First-principles data

Crystal & Space group & Theory & Calculated band-gap energy [eV] \\
\hline
Tl2MnGeTe4 & I-42m, no. 121 & HSE06 & 0.75 \\